First-principles data

Lu8O8H7F (space group R3m), at 10 GPa by HSE06 → theoretical smallest valence-to-conduction band gap at the same k-point 4.367 eV, harmonic average of the effective mass of holes over crystal directions 1.119 m0
Pt₂Si₃ (space group P6₃/mmc, no. 194), +3% (101̄0) biaxial strain by LAK → density of states within about 0.2 eV of the Fermi energy 0.270 states/eV per atom
Zr5Sb4 (space group P63/mcm), -1% biaxial strain in the (11-20) plane by rSCAN → density of states within about 0.4 eV of the Fermi energy 0.562 states/eV per atom
SrAu3Al2 (space group P6/mmm) by SevenNet-0 (machine-learned potential) → Hill-averaged shear modulus GH 17.54 GPa, Young's modulus E in the Hill approximation 49.30 GPa, elastic stiffness constant C11 98.72 GPa, elastic stiffness constant C12 67.14 GPa, elastic stiffness constant C13 87.83 GPa, elastic stiffness constant C33 144.1 GPa